Calculated properties

We ran HISS on a threefold-coordinated Ge atom with one dangling bond and three Ge neighbours, near the interface between GeO$_{2}$ and Ge(001) (1.5 Å into the Ge from interface 2, total charge 0, reaction: Ge• + H2 → Ge-H + H) (remark: one path at one site in one model; the released atom ends up bonded, not free; the reactants have a lower arrangement; not checked against measurements) and found that its activation barrier in the forward direction is 0.95 eV and its reaction energy is 0.75 eV.
We ran HISS on an As dangling bond (backed by one Al, one Ga and one In) near the interface of Al2O3 on As-terminated In0.5Ga0.5As(001) (1.0 Å into the In0.5Ga0.5As from interface 2, the lower As-terminated (001) face of In0.5Ga0.5As against Al2O3, total charge +1, reaction: As-H + H on an anion → bare As + H2) (remark: one path at one site in one model; the bonds that change differ from those named; an end point may not be fully relaxed; more than one step, with one saddle converged; the path dips below its start; a lower spin state wasn't relaxed; not checked against measurements) and found that its activation barrier in the forward direction is 1.51 eV.
When an O vacancy near the interfaces of Hf$_{0.5}$Zr$_{0.5}$O$_{2}$ over SiO$_{2}$ on Si(001) (0.9 Å into the amorphous SiO2 from interface 2, the first interface of SiO2 with Hf0.5Zr0.5O2, total charge +1, reaction: H in the O vacancy → the vacancy + H on a nearby anion) is calculated with r2SCAN (remark: one path at one site in one model; not checked against measurements), the activation barrier in the forward direction is 2.93 eV, the backward barrier is 0.77 eV and the reaction energy is 2.16 eV.
When an N dangling bond (backed by two Si) near the interface of Si3N4 on the polar faces of GaN (3.3 Å into the amorphous Si3N4 from interface 2, the N face, (000-1), of GaN against Si3N4, total charge 0, reaction: N• + H2 → N-H + H) is calculated with r²SCAN+rVV10 (remark: one path at one site in one model; the released atom ends up bonded, not free; more than one step, with one saddle converged; not checked against measurements), the activation barrier in the forward direction is 0.33 eV.
When an O monovacancy near the interface of ZnO(11$\bar{2}$0) capped with amorphous Al$_{2}$O$_{3}$ (0.5 Å into the ZnO from interface 1, total charge 0, reaction: the O vacancy + H2 → 2 H on its cations) is calculated with HISS (remark: one path at one site in one model; the H2 is bound to the site; not checked against measurements), the activation barrier in the forward direction is 0.78 eV, the backward barrier is 1.59 eV and the reaction energy is -0.81 eV.
We ran HSE06 on a C dangling bond (backed by three Si) near the interface of SiO2 on the polar faces of 4H-SiC (model 3) (0.7 Å into the 4H-SiC from interface 2, the C face, (000-1), of 4H-SiC against SiO2, total charge 0, reaction: C• + H2 → C-H + H) (remark: one path at one site in one model; this method missed its lab check) and found that its activation barrier in the forward direction is 0.29 eV, its backward barrier is 0.24 eV and its reaction energy is 0.04 eV.
When a Si dangling bond (backed by three Si, a model of the Pb1 centre) near the interface of structural model 2 of the Si(001)/SiO$_{2}$ interface (1.1 Å into the Si from interface 2, total charge 0, reaction: Si-H → H in one of that atom's back bonds) is calculated with HISS (remark: one path at one site in one model; the bonds that change differ from those named; an end point may not be fully relaxed; more than one step, with one saddle converged; the same calculation in HSE06 missed its lab check), the activation barrier in the forward direction is 2.08 eV and the backward barrier is 0.55 eV.
When a threefold-coordinated Si atom with one dangling bond and three O neighbours, near the interface between SiO$_{2}$ and Si$_{0.75}$Ge$_{0.25}$(001) strained to the Si lattice (3.6 Å into the amorphous SiO2 from interface 2, total charge 0, reaction: Si-H → bare Si + H on a nearby anion) is calculated with HISS (remark: one path at one site in one model; the same calculation in HSE06 missed its lab check), the activation barrier in the forward direction is 4.07 eV, the backward barrier is 1.38 eV and the reaction energy is 2.69 eV.